DFT results

| compound | space group | case | functional | remark | result |
|---|---|---|---|---|---|
| bare a-InGaZnO<sub>4</sub> | - | etch step CH2F2(g) → CH2F (on 1 O) + F (on 2 Zn) (CH2F2 breaking its C-F bond), simulation box with 1.16 nm² in-plane area | transition-state theory on RPBE//r2SCAN+rVV10 | not checked against measurements; one patch of a glass that a learned potential made | log10 of the rate of crossing the barrier in s⁻¹ (from the gas at 1 Torr, per free site, 25 °C) -20.0; log10 of the rate of crossing the barrier in s⁻¹ (from the gas at 1 Torr, per free site, 250 °C) -10.7; log10 of the rate of crossing the barrier in s⁻¹ (from the gas at 1 Torr, per free site, 600 °C) -5.5 |
| amorphous SiO2 with 4.1 OH per nm² | - | tricarbonyl(cycloheptatriene)molybdenum adsorbed on a full inhibitor layer of trimethoxy(propyl)silane (bound by Si(nPr)(OMe)3 + H* → SiC5H13O2* + CH4O; 2.8 per nm²), 1.45 nm² cell | rev-vdW-DF2//r2SCAN+rVV10 | not checked against measurements; one patch of a glass that a learned potential made; the slab has a lower form | molecular adsorption energy (negative if bound) -0.55 eV |
| hexafluoroacetylacetone (enol) adsorbed on bare anatase TiO2(101) | - | coverage 0.86 per nm², intact | rev-vdW-DF2//r2SCAN+rVV10 | not checked against measurements; at best metastable, as a reacted form is lower in r2SCAN+rVV10 | adsorption energy (negative if bound) -0.71 eV |
| complexation reaction [Cu(H<sub>2</sub>O)<sub>6</sub>]²⁺ + Br⁻ → [CuBr(H<sub>2</sub>O)<sub>4</sub>]⁺ + 2 H<sub>2</sub>O in water | - | - | PBE0-D3(BJ)/SMD//B3LYP-D4 with no outer waters | the same calculation in ωB97M-V/SMD missed its lab check; the method's mean absolute error on like measurements is 8.8 log units | log10 of the binding constant at 25 °C 10.5 |
| amorphous In-Ga oxide (In:Ga = 2:1) | - | O atom (neighbours Ga at 1.97 Å (which has 5 O), In at 2.09 Å (6 O), In at 2.10 Å (5 O); 3.15 Å from the defect) at an O vacancy (charge +1; the missing O was bonded to 3 In; nearest metals In at 1.9 Å, In at 2.1 Å, In at 2.3 Å, In at 3.4 Å and In at 3.4 Å) | r2SCAN meta-GGA | a learned potential made the glass; this form is never the stable one in HSE06 | net s spin on the atom (in its PAW sphere) 0.006 electrons; net p spin on the atom (in its PAW sphere) 0.067 electrons |
| Si(111), with one H on each top Si atom | - | surface Si atom (bonded to 4 Si, and to Ru of the adsorbate; 0.8 Å below the adsorbate-free surface's top heavy atom) beside reacted RuO4 (split into Ru (on Si), 2 × OH (with H from the slab, on Si) and 2 × O (on Si)), coverage 0.87 per nm² | PBEsol ΔSCF on r2SCAN+rVV10 geometries | its lab check passed, but had no case like this; other products may be lower | core-level Si 2p3/2 binding energy (from the vacuum level of the adsorbate-free surface, calibrated to one measured line) 103.59 eV; core-level Si 2p3/2 binding-energy shift (relative to the substrate's own line) -0.54 eV |
| monoclinic HfO<sub>2</sub> | P2<sub>1</sub>/c | Ti incorporated on the Hf sublattice (TiHf), net spin moment: 0 μB for charge 0, 1 μB for charge -1 | HISS | this method missed its lab check | transition level above valence band (0/-1) 3.91 eV; transition level below conduction band (0/-1) 2.66 eV |
| bare Ge(100), with buckled dimers (p(2×2)) | - | reaction SiH3Cl → SiH3* + Cl*, 1.28 nm² cell | HSE06-D3(BJ)//r2SCAN+rVV10 | not checked against measurements | reaction energy (from the separated reactants to the adsorbed products) -1.44 eV |
| amorphous In-Zn-O with In:Zn = 1:3 | - | Zn atom (bonded to 3 O at 1.89 to 1.94 Å), defect-free quenched configuration #2 | r2SCAN meta-GGA | such values missed their lab check; a learned potential made the glass | quadrupole coupling C_Q of ⁶⁷Zn 45.8 MHz; field-gradient asymmetry η 0.45 |
| clean (111) surface of iridium | - | Mo atom (in C4MoO4; bonded to 4 C, and to 3 Ir of the surface) of reacted Mo(CO)6 (split into C4MoO4 (on Ir) and 2 × CO (on Ir)), θ = 0.98 nm⁻² | r2SCAN on r2SCAN+rVV10 geometries | other products may be lower | Bader charge of Mo (ground state) 1.30 e; Bader charge of Mo (with the core hole, counting its charge) 0.92 e; adsorbate's gain of Bader electrons with the core hole (which overstates the charge transfer) 1.03 |
| gaseous Mo(EtCp) | - | name: (ethylcyclopentadienyl)molybdenum | ωB97M-V//ωB97X-D3(BJ) | - | vertical ionization energy 5.92 eV |
| wurtzite-structure (B4) CoO(0001) with 5.7 bridging OH per nm², standing in for the native oxide of cobalt | - | MoOF4 adsorbed, A = 1.40 nm², P = 10 Pa | transition-state theory on r2SCAN+rVV10 | not checked against measurements; includes a rearrangement of the surface | log10 of the equilibrium fractional coverage by the intact molecule, ignoring reactions (250 °C) 0.0 |
| Pt at the bcc Mo Σ5 (310)[001] symmetric tilt GB | - | substituted for Mo where the boundary is most open, one solute atom per 0.78 nm² of grain boundary | r2SCAN meta-GGA | this method missed its lab check | segregation energy from a substitutional site in bulk Mo (negative if bound) -0.91 eV |
| amorphous Al<sub>2</sub>O<sub>3</sub> with 7.2×10¹⁴ OH/cm² | - | tetrakis(dimethylamido)molybdenum adsorbed, A = 1.11 nm², P = 10 Pa | transition-state theory on ωB97M-V//r2SCAN+rVV10 | not checked against measurements; a lower, reacted state exists; a structure isn't fully relaxed; one patch of a glass that a learned potential made; the slab has a lower form | log10 of the equilibrium fractional coverage by the intact molecule, ignoring reactions (250 °C) -3.5 |
| Si4O5N2 on Si(001) | - | Si dangling bond (backed by three Si, a model of the Pb1 centre) with added NH2 near the interface, 1.1 Å into the Si from interface 2 | HISS | one site in one model; the site was built around H, so may be tight; a lower structure may be missing; not checked against measurements | passivation reaction energy (negative if exothermic) exchanging atoms with N2 molecules and H2 molecules (Fermi level at mid-gap of Si) -1.64 eV; passivation reaction energy (negative if exothermic) from NH3, releasing 1/2 H2 (Fermi level at mid-gap of Si) -0.41 eV |
| phosphorus-doped oxide (PSG) with 1 P per 8 Si (Si<sub>32</sub>P<sub>4</sub>O<sub>74</sub> cell) | - | reaction Si-O + HF → Si-F + H-O of one molecule with one Si-O bond, one site chosen for a low-lying TS, d(Si–O) = 1.63 Å, ∠Si–O–Si = 127°, 4 O on the attacked Si, 2 Si on the leaving O | r2SCAN+rVV10 | not checked against measurements; the glass is a bond-switching model | energy of the molecule beside the bond before it reacts (relative to the free gas and the empty glass) -0.46 eV |
| NiSi<sub>2</sub>(111) surface reaction SiHN(C(CH<sub>3</sub>)(NCH(CH<sub>3</sub>)<sub>2</sub>))(CH(CH<sub>3</sub>)<sub>2</sub>) → iPr-amd + SiH (Si termination, all species adsorbed) | - | iPr-amd: N,N'-diisopropylacetamidinate | harmonic transition-state theory on rev-vdW-DF2 | this method missed its lab check on barriers; the saddle has no imaginary mode on a rigid slab; the saddle is mainly another motion than the bond's breaking | log10 of the forward rate constant in s⁻¹ (200 °C) 5.3; log10 of the forward rate constant in s⁻¹ (300 °C) 6.6; log10 of the forward rate constant in s⁻¹ (400 °C) 7.5; log10 of the backward rate constant in s⁻¹ (300 °C, per site at unit coverages) 5.2 |
| ZnF + H → Zn + HF (all species adsorbed on W(110)) | - | - | rev-vdW-DF2 | this method missed its lab check; the saddle is only one stage's, and another may be higher; DFT didn't follow the whole path | activation barrier from the separately adsorbed reactants 1.47 eV |
| TiSi<sub>2</sub> | Cmcm | 0.2 at.% Ti-rich | r2SCAN + dilute-defect thermodynamics | this method missed its lab check on diffusion in compounds | effective activation energy at 300 °C of diffusion by the Si vacancy, formation plus migration (along c) 0.34 eV; effective activation energy at 300 °C of diffusion by the Si interstitial, formation plus migration (along c) 6.11 eV |
| the reaction AlCl2* → AlCl* + Cl* on Al-terminated γ-TiAl(110) | - | - | rev-vdW-DF2 | this method puts whole depositions too far uphill | reaction energy (each species adsorbed separately) 0.24 eV |
| Si–O bond hydrolysis of the low-k SiCOH model cluster Si(CH<sub>3</sub>)<sub>2</sub>(OH)-OSi(OH)<sub>3</sub> in liquid water | - | model with 3 extra explicit waters, reacting associatively in pure water | PBE0-D3(BJ)/SMD//B3LYP-D4 | this method missed its lab check; the change with temperature is unreliable | log10 of the Eyring rate per bond in s⁻¹ (80 °C, in pure water) -7.5; log10 of the Eyring rate per bond in s⁻¹ (160 °C, in pure water) -5.6 |
| isolated K atom on substrate-free 1T-PtS<sub>2</sub> single layer with a cross-layer S vacancy pair on nearest-neighbour top and bottom sites | - | - | RPBE on r2SCAN+rVV10 geometries | not checked against measurements; the empty opening is metastable | barrier to pass through the sheet from where it lands 3.93 eV |
| wurtzite AlN | - | Bi-for-Al substitution, defects of charge +2 at 1×10²⁰ cm⁻³, no scattering by free electrons or holes, mean over crystal directions | HSE06 (partly with r2SCAN force constants) + T-matrix and Boltzmann transport | the same calculation in r2SCAN missed its lab check on dopants that give free carriers; the defect's scattering is probably a little low; from a small supercell, whose images affect the defect strongly | lattice thermal conductivity at 300 K (free paths limited by boundaries to 20 nm) 27.7 W/(m K); lattice thermal conductivity at 300 K (free paths limited by boundaries to 100 nm) 54.4 W/(m K); lattice thermal conductivity at 300 K (free paths limited by boundaries to 1000 nm) 77.5 W/(m K) |
| clean (110) surface of RuAl | - | surface Ru atom (bonded to 6 Al and 4 Ru, and to Si of the adsorbate; 0.1 Å above the adsorbate-free surface's top heavy atom; one of 2 alike) beside reacted SiCl2 (split into ClSi (on Al and Ru) and Cl (on Al and Ru)), θ = 1.00 nm⁻² | RPBE ΔSCF on r2SCAN+rVV10 geometries | its lab check passed, but had no case like this; its calibration, in a metal, may not carry over; other products may be lower | core-level Ru 3d5/2 binding energy (from the Fermi level, calibrated to one measured line) 278.85 eV |